First-principles data

According to DFT-PBEsol, Sr2GaNbO6 in P4/mmm, No. 123 has a lowest Γ-point phonon frequency excluding acoustic modes (imaginary reported as negative) of -50.98 cm⁻¹.
At the DFT-PBEsol level, Mg2SnTiO6 in P4/mmm shows a formation energy of -2.09 eV atom⁻¹.
At the DFT-PBE level, ordered W0.5Mo0.5O2 in P21/c, No. 14 (lattice parameters set to WTiO4 values) shows a computed band gap of 0.00 eV.
According to DFT-PBEsol, CoPdGe2 in P21, No. 4 (-1% equibiaxial strain in (001)) has a longest Pd–X distance (X = first-shell neighbor) of 3.020 Å and a perpendicular strain ε⊥ along the (001) normal of 2.132 %.